First-principles data

Formula	System	Theory	Remark	Molecular E_ads, negative for exothermic adsorption [eV]
clean (110) facet of W	HfCl4 adsorbed on a full inhibitor layer of butylamine (bound by BuNH2 → C4H10N* + ½ H2; 6.1 per nm²), supercell area of 1.48 nm²	r²SCAN+rVV10	not checked against measurements	-0.34
clean (100) surface of TiN	bis(cyclopentadienyl)dimethylhafnium adsorbed, supercell area of 1.16 nm²	optB88-vdW//r²SCAN+rVV10	not checked against measurements	-0.99
amorphous SiO2 with 4.1 OH per nm²	tetrakis(dimethylamido)hafnium adsorbed on a full inhibitor layer of bis(dimethylamino)dimethylsilane (bound by SiMe2(NMe2)2 + H* → SiC4H12N* + C2H7N; 2.1 per nm²), less one molecule per cell,, 1.45 nm² cell	HSE06-D3(BJ)//r²SCAN+rVV10	not checked against measurements; one patch of a glass that a learned potential made; the reference layer relaxed to a lower form; the slab has a lower form	-0.91
amorphous HfO2 with 6.7 OH per nm²	tetrakis(ethylmethylamido)hafnium adsorbed on a full inhibitor layer of butylphosphonic acid (bound by BuPO3H2 + OH* → PC4H10O3* + H2O; 3.3 per nm²), less one molecule per cell,, 1.19 nm² cell	optB88-vdW//r²SCAN+rVV10	not checked against measurements; one patch of a glass that a learned potential made	-1.71